Q: What does HSE06 hybrid DFT give for La on Ge's site in diamond-cubic Ge in Fd-3m (with the pure elements as reservoirs) (remark: an unsure finite-size correction; a hybrid suits this metal reservoir poorly; not checked against measurements)?
A: The defect formation enthalpy with the Fermi energy at midgap is 0.92 eV, the most stable charge state with the Fermi level at midgap is 1 e, the defect formation energy ΔH$_D$,q (q = +1, E$_F$ = E$_V$) is 0.54 eV and the defect formation energy ΔH$_D$,q (q = -1, E$_F$ = E$_V$) is 1.34 eV.

Q: What does r²SCAN with HSE06 band edges give for H$_\text{i}$ in lead zirconium titanium oxide Pb$_2$ZrTiO$_6$ in R3m, No. 160 (Δμ$_i$ = 0 for all elements, relative to the elemental phases) (remark: a lower state may be missing; not checked against measurements)?
A: The defect formation enthalpy with the Fermi energy at midgap is 0.01 eV and the most stable charge state with the Fermi level at midgap is 1 e.

Task: estimate the rev-vdW-DF2 with HSE06 band edges result for Sb on Zn's site in ZnTe in F-43m (with the pure elements as reservoirs) (remark: not checked against measurements).
Answer: defect formation enthalpy with the Fermi energy at midgap 2.56 eV and most stable charge state with the Fermi level at midgap 1 e

Task: estimate the r²SCAN with HSE06 band edges result for H$_\text{O}$ in ordered Hf$_{0.5}$Zr$_{0.5}$O$_2$ in P2$_1$, No. 4 (chemically ordered alloy, host site 2a with 2 Zr/1 Hf/1 O coordination, d$_{avg}$ = 2.21 Å, Δμ = 0 relative to the pure elements) (remark: not checked against measurements).
Answer: defect formation enthalpy with the Fermi energy at midgap 4.03 eV and most stable charge state with the Fermi level at midgap 1 e

Task: estimate the HSE06 hybrid DFT result for Au$_\text{Zr}$ in antiferroelectric PbZrO$_3$ (Δμ$_i$ = 0 for all elements, relative to the elemental phases) (remark: a hybrid suits this metal reservoir poorly; not checked against measurements).
Answer: defect formation enthalpy with the Fermi energy at midgap 10.12 eV, most stable charge state with the Fermi level at midgap -3 e, defect formation energy ΔH$_D$,q (q = +1, E$_F$ = E$_V$) 11.47 eV, defect formation energy ΔH$_D$,q (q = -1, E$_F$ = E$_V$) 13.51 eV and defect formation energy ΔH$_D$,q (q = -3, E$_F$ = E$_V$) 15.95 eV

Q: What does HSE06 hybrid DFT give for Ag$_\text{i}$ in monoclinic Ga$_2$O$_3$ (Δμ$_i$ = 0 for all elements, relative to the elemental phases) (remark: a lower state may be missing; not checked against measurements)?
A: The defect formation enthalpy with the Fermi energy at midgap is 3.72 eV, the most stable charge state with the Fermi level at midgap is 1 e, the defect formation energy ΔH$_D$,q (q = +3, E$_F$ = E$_V$) is -0.03 eV, the defect formation energy ΔH$_D$,q (q = +2, E$_F$ = E$_V$) is 0.61 eV and the defect formation energy ΔH$_D$,q (q = +1, E$_F$ = E$_V$) is 1.61 eV.

Q: What does rev-vdW-DF2 with HSE06 band edges give for Cr$_\text{i}$ in hexagonal InN (Δμ$_i$ = 0 for all elements, relative to the elemental phases) (remark: an unsure finite-size correction; a lower state may be missing; not checked against measurements)?
A: The defect formation enthalpy with the Fermi energy at midgap is 0.31 eV and the most stable charge state with the Fermi level at midgap is 3 e.

Task: estimate the r²SCAN with HSE06 band edges result for Si$_\text{i}$ in wurtzite BeO (Δμ$_i$ = 0 for all elements, relative to the elemental phases) (remark: a lower state may be missing; an unsure finite-size correction; not checked against measurements).
Answer: defect formation enthalpy with the Fermi energy at midgap 10.26 eV and most stable charge state with the Fermi level at midgap 2 e

Task: estimate the r²SCAN with HSE06 band edges result for S$_\text{O}$ in rutile GeO$_2$ (Δμ$_i$ = 0 for all elements, relative to the elemental phases) (remark: not checked against measurements).
Answer: defect formation enthalpy with the Fermi energy at midgap 5.74 eV and most stable charge state with the Fermi level at midgap 0.00 e

Task: estimate the HSE06 hybrid DFT result for interstitial Al in cubic Sc2O3 in Ia-3 (with the pure elements as reservoirs) (remark: a lower state may be missing; not checked against measurements).
Answer: defect formation enthalpy with the Fermi energy at midgap -0.27 eV, most stable charge state with the Fermi level at midgap 3 e, defect formation energy ΔH$_D$,q (q = +3, E$_F$ = E$_V$) -8.86 eV, defect formation energy ΔH$_D$,q (q = +1, E$_F$ = E$_V$) 0.53 eV and defect formation energy ΔH$_D$,q (q = 0, E$_F$ = E$_V$) 5.24 eV

Task: estimate the HSE06 hybrid DFT result for Li$_\text{W}$ in 2H-WSe$_2$ (Δμ$_i$ = 0 for all elements, relative to the elemental phases) (remark: a lower state may be missing; a hybrid suits this metal reservoir poorly; not checked against measurements).
Answer: defect formation enthalpy with the Fermi energy at midgap 3.17 eV, most stable charge state with the Fermi level at midgap -1 e, defect formation energy ΔH$_D$,q (q = 0, E$_F$ = E$_V$) 3.44 eV and defect formation energy ΔH$_D$,q (q = -1, E$_F$ = E$_V$) 3.93 eV

Q: What does HSE06 hybrid DFT give for Ag$_\text{i}$ in 2H-WS$_2$ in P6$_3$/mmc, No. 194 (Δμ$_i$ = 0 for all elements, relative to the elemental phases) (remark: a lower state may be missing; not checked against measurements)?
A: The defect formation enthalpy with the Fermi energy at midgap is 2.28 eV, the most stable charge state with the Fermi level at midgap is 1 e, the defect formation energy ΔH$_D$,q (q = +1, E$_F$ = E$_V$) is 1.48 eV and the defect formation energy ΔH$_D$,q (q = 0, E$_F$ = E$_V$) is 2.88 eV.

Q: What does r²SCAN+rVV10 with HSE06 band edges give for P$_\text{i}$ in tellurantimony (Sb$_2$Te$_3$) (Δμ$_i$ = 0 for all elements, relative to the elemental phases) (remark: an unsure finite-size correction; a lower state may be missing; not checked against measurements)?
A: The defect formation enthalpy with the Fermi energy at midgap is 1.75 eV and the most stable charge state with the Fermi level at midgap is -1 e.

Q: What does r²SCAN with HSE06 band edges give for Ta on Ti's site in tetragonal PbTiO3 in P4mm (with the pure elements as reservoirs) (remark: not checked against measurements)?
A: The defect formation enthalpy with the Fermi energy at midgap is 0.07 eV and the most stable charge state with the Fermi level at midgap is 1 e.

Q: What does r²SCAN+rVV10 with HSE06 band edges give for Rh$_\text{Mo}$ in molybdenite (MoS$_2$) in P6$_3$/mmc, No. 194 (Δμ$_i$ = 0 for all elements, relative to the elemental phases) (remark: not checked against measurements)?
A: The defect formation enthalpy with the Fermi energy at midgap is 4.07 eV and the most stable charge state with the Fermi level at midgap is 0.00 e.

Q: What does HSE06 hybrid DFT give for Li$_\text{i}$ in zincite (ZnO) (Δμ$_i$ = 0 for all elements, relative to the elemental phases) (remark: a lower state may be missing; not checked against measurements)?
A: The defect formation enthalpy with the Fermi energy at midgap is -1.56 eV, the most stable charge state with the Fermi level at midgap is 1 e and the defect formation energy ΔH$_D$,q (q = +1, E$_F$ = E$_V$) is -2.83 eV.

Q: What does HSE06 hybrid DFT give for Mo$_\text{i}$ in 4H-SiC (Δμ$_i$ = 0 for all elements, relative to the elemental phases) (remark: a lower state may be missing; a hybrid suits this metal reservoir poorly; not checked against measurements)?
A: The defect formation enthalpy with the Fermi energy at midgap is 7.97 eV, the most stable charge state with the Fermi level at midgap is 1 e, the defect formation energy ΔH$_D$,q (q = +3, E$_F$ = E$_V$) is 5.21 eV, the defect formation energy ΔH$_D$,q (q = +2, E$_F$ = E$_V$) is 5.53 eV, the defect formation energy ΔH$_D$,q (q = +1, E$_F$ = E$_V$) is 6.40 eV and the defect formation energy ΔH$_D$,q (q = 0, E$_F$ = E$_V$) is 8.29 eV.

Q: What does rev-vdW-DF2 with HSE06 band edges give for Mg on Li's site in ferroelectric LiNbO3 in R3c (with the pure elements as reservoirs) (remark: not checked against measurements)?
A: The defect formation enthalpy with the Fermi energy at midgap is -1.90 eV and the most stable charge state with the Fermi level at midgap is 1 e.

Task: estimate the rev-vdW-DF2 with HSE06 band edges result for Ta on Si's site in zinc-blende GeSi in F-43m (with the pure elements as reservoirs) (remark: not checked against measurements).
Answer: defect formation enthalpy with the Fermi energy at midgap 3.03 eV and most stable charge state with the Fermi level at midgap 0.00 e

Q: What does HSE06 hybrid DFT give for Re on Sc's site in ScAl7N8 in Cm (an ordered alloy, with the pure elements as reservoirs) (remark: a hybrid suits this metal reservoir poorly; not checked against measurements)?
A: The defect formation enthalpy with the Fermi energy at midgap is 6.10 eV, the most stable charge state with the Fermi level at midgap is 1 e, the defect formation energy ΔH$_D$,q (q = +4, E$_F$ = E$_V$) is -0.50 eV, the defect formation energy ΔH$_D$,q (q = +3, E$_F$ = E$_V$) is -0.13 eV, the defect formation energy ΔH$_D$,q (q = +2, E$_F$ = E$_V$) is 0.81 eV and the defect formation energy ΔH$_D$,q (q = +1, E$_F$ = E$_V$) is 3.41 eV.

Task: estimate the r²SCAN with HSE06 band edges result for Zn$_\text{i}$ in cubic perovskite SrTiO$_3$ (Δμ$_i$ = 0 for all elements, relative to the elemental phases) (remark: a lower state may be missing; not checked against measurements).
Answer: defect formation enthalpy with the Fermi energy at midgap 1.92 eV and most stable charge state with the Fermi level at midgap 2 e

Task: estimate the r²SCAN with HSE06 band edges result for La on B's site in Al7BN8 in Cm (an ordered alloy, with the pure elements as reservoirs) (remark: not converged with the cell's size; not checked against measurements).
Answer: defect formation enthalpy with the Fermi energy at midgap -0.74 eV and most stable charge state with the Fermi level at midgap 0.00 e

Q: What does HSE06 hybrid DFT give for interstitial Na in hexagonal La2O3 in P-3m1 (with the pure elements as reservoirs) (remark: a lower state may be missing; not checked against measurements)?
A: The defect formation enthalpy with the Fermi energy at midgap is 0.82 eV, the most stable charge state with the Fermi level at midgap is 1 e and the defect formation energy ΔH$_D$,q (q = +1, E$_F$ = E$_V$) is -1.82 eV.

Task: estimate the r²SCAN with HSE06 band edges result for C$_\text{i}$ in rutile SnO$_2$ in P4$_2$/mnm, No. 136 (Δμ$_i$ = 0 for all elements, relative to the elemental phases) (remark: a lower state may be missing; an unsure finite-size correction; not checked against measurements).
Answer: defect formation enthalpy with the Fermi energy at midgap 0.90 eV and most stable charge state with the Fermi level at midgap 4 e